First-principles data

SiO2(101) (α-cristobalite, 4.9 single silanols/nm²), loss peak (mostly the bend of OH bonded to In and Si) in the infrared difference spectrum (after less before, reacting groups only, field normal to the surface, 20 cm-1 line width) of the step In-O-H* + HfCl4 → In-O-HfCl3* + HCl (earlier: InMe3 binds at O-H and loses Me as CH4, then H2O replaces the grafted group's Me with OH, releasing CH4 (twice)), 1.6 nm² cell by r2SCAN+rVV10 (remark: not checked against measurements; the product may have lower forms) -> equivalent single-line IR intensity of the bleach (peak-height basis, per cell) 120 km/mol